Formula  System  Method  Remark  Result
Ti atom at the Σ3 twist boundary on the (110) plane of bcc Mo  1 solute atom per 0.84 nm²  DFT (PBEsol)  only its sign in r2SCAN was checked against measurements  solute-induced change in the work of separation per solute atom in the Rice-Wang model, lowest-energy site on either fracture surface (negative = embrittling) -0.22 eV
Ru substituting for Ir at the Σ3 (112)[1-10] symmetric tilt grain boundary in CsCl-type IrAl  one solute atom per 0.88 nm²  RPBE  not checked against measurements  solute-induced change in the work of separation per solute atom in the Rice-Wang model, lowest-energy site on either fracture surface (negative = embrittling) 0.33 eV
Co at the Ru(0001)/N-terminated WC-type TaN(0001) coincidence interface  1 solute per 1.01 nm², 16:13 surface unit cell match, twist angle 13.9°, TaN strain 2.2% and 2.2%  RPBE  the same calculation in r2SCAN missed its lab check; an idealized interface, with no sites tried inside the TaN; the fracture surfaces are metastable  Rice-Wang ΔW_sep per solute, solute retained on the cleaved Ru surface (< 0 embrittling) 0.12 eV
Al on the Si site at the Si-terminated CoSi2(111)/Si-terminated 3C-SiC(111) coincidence interface  1 solute per 1.10 nm², 9:13 surface unit cell match, twist angle 13.9°, SiC strain 1.5% and 1.5%  DFT (PBEsol)  the same calculation in r2SCAN missed its lab check; an idealized interface, with no sites tried inside the SiC  Rice-Wang change in work of separation per solute atom, solute on the CoSi2 fracture surface (negative if embrittling) 0.25 eV